V₂Ru(001) surface (space group Cmcm, No. 63) (10.5 Å thick film) was studied in MACE-MPA-0 (machine-learned potential), where its surface energy γ equals 2.44 J m⁻².
Within r²SCAN+rVV10, a vanadium dopant on a niobium site (next to 2 Mo, 4 Nb and 8 Ti) in Ti₅Nb₅Mo₂ (space group C2/m, No. 12) (6.67% V-doped) is found to have an electronic DOS in a window of about ±0.4 eV centered on the Fermi energy of 1.343 states/eV per atom.
TaNb₂CrN₂ (space group P4/nmm, No. 129) was studied in DFT (PBEsol) (remark: without LO-TO splitting), where its highest phonon wavenumber at q = 0 (without LO–TO splitting) equals 598 cm^-1.
MgRh₃In₂(101̄0) surface (space group P3̄m1, No. 164) (15.5 Å thick film) was studied in DFT (PBEsol), where its WF equals 4.43 eV.
A neutral zirconium antisite on the indium site in Zr₄InSiC₂ (space group P6̄m2, No. 187) (32-atom simulation cell) was studied in hybrid DFT (HSE06), where its electronic DOS in a window of about ±0.4 eV centered on the Fermi energy equals 0.354 states/eV per atom.
Within SevenNet-0 (machine-learned potential), a neutral N vacancy (next to 1 Al, 2 Ga and 1 Sc) in Sc3Ga3Al2N8 (space group P-4) (32-atom cell, from the pure elements) is found to have an E_form of 3.79 eV.
Within DFT (LDA), a bromine dopant on a tellurium site in Mo₂S₃Te (space group P3̄m1, No. 164) (1 in every 6 substituted) is found to have a calculated occupied-unoccupied gap of 0.000 eV.
A platinum dopant on a cobalt site in Fe₃CoP₄ (space group Pm, No. 6) (1 in every 4 substituted) was studied in DFT (PBEsol) (remark: doubtful: the cells may be in different spin or electronic states, so their differences needn't come from the stated change), where its DOS spin polarization near EF equals -4.12 %, its M_tot per cell equals 0.546 μ_B and its highest spin magnetic moment among all atomic sites equals 0.275 μ_B.
La₂NiGaSi₂ (space group Imm2, No. 44) was studied in MACE-MPA-0 (machine-learned potential), where its formation energy per atom equals -0.76 eV atom⁻¹.
Within MACE-MPA-0 (machine-learned potential), Ti₅Si(101̄0) surface (space group R32, No. 155) (5.7 Å thick film) is found to have a surface energy γ of 1.79 J m⁻².
A neutral gold monovacancy in Cs₄AuBr₃ (space group Cmmm, No. 65) (32-atom simulation cell) was studied in DFT (r2SCAN), where its M_tot per cell equals 1 μ_B and its highest spin magnetic moment among all atomic sites equals 0.022 μ_B.
KBe₄As₃ (space group P4/mmm, No. 123) was studied in DFT (r2SCAN), where its lattice parameter along the a axis equals 3.767 Å and its unit-cell edge length c equals 9.828 Å.
Sc₄CS₃(100) surface (space group I4/mmm, No. 139) (12.6 Å thick film) was studied in HISS (remark: doubtful: it includes the strain energy of another functional's geometry), where its surface energy γ equals 0.69 J m⁻².
Within r²SCAN+SOC, TiMo₈(100) surface (space group I4/mmm, No. 139) (9.4 Å thick film) is found to have an electronic DOS in a window of about ±0.2 eV centered on the Fermi energy of 0.751 states/eV per atom.
A neutral silicon monovacancy (site 1 of 2) in Sn₃Si₂ (space group Imma, No. 74) (30-atom simulation cell) was studied in r²SCAN+rVV10 (remark: doubtful: a label or description may not fit the structure that was computed), where its electronic DOS in a window of about ±0.4 eV centered on the Fermi energy equals 0.209 states/eV per atom.
Within BEEF-vdW, AlGa₃S₄I₄ (space group Cm, No. 8) is found to have a me* of 0.43 m0.
Within hybrid DFT (HSE06), a neutral Sc vacancy in ScHf2ZrN4 (space group P2/m) (32-atom cell, from the pure elements) (remark: doubtful: it includes the strain energy of another functional's geometry) is found to have an E_form of 3.20 eV.
Within mBEEF, Mg₈In₃(100) surface (space group C2/m, No. 12) (9.6 Å thick film) (remark: doubtful: it includes the strain energy of another functional's geometry) is found to have a surface energy γ of 0.78 J m⁻².
Within DFT (PBEsol), a vanadium dopant on a platinum site (4-fold site) in diplatinum silicide (space group P31m, No. 157) (1 in every 18 substituted) (remark: doubtful: a reported test of magnetic order or of stability may not show what is said of it) is found to have an average distance from the dopant site to its 4 nearest neighbors of 2.475 Å and a volume change per atom of 0.132 %.
Within MACE-MPA-0 (machine-learned potential), the (100) surface of BaRhGe3 (space group I4mm) (6.8 Å film) is found to have a surface energy γ of 0.66 J m⁻².
Within DFT (r2SCAN), a neutral oxygen monovacancy in SrLa₂AlO (space group P4/mmm, No. 123) (30-atom simulation cell) is found to have an electronic DOS in a window of about ±0.4 eV centered on the Fermi energy of 0.588 states/eV per atom.
Within DFT (r2SCAN), a neutral zinc monovacancy in Rb₂ZnGe (space group Cmcm, No. 63) (32-atom simulation cell) (remark: doubtful) is found to have a calculated width of the largest electronic gap close to EF of 0.258 eV.
A neutral strontium monovacancy in FrSrF₃ (space group Pm3̄m, No. 221) (35-atom simulation cell) was studied in DFT (PBEsol), where its M_tot per cell equals 2 μ_B and its highest spin magnetic moment among all atomic sites equals 0.207 μ_B.
AgIn₄(001) surface (space group I4/m, No. 87) (9.8 Å thick film) was studied in LDA (VWN) (remark: doubtful: it includes the strain energy of another functional's geometry), where its surface energy γ equals 0.40 J m⁻².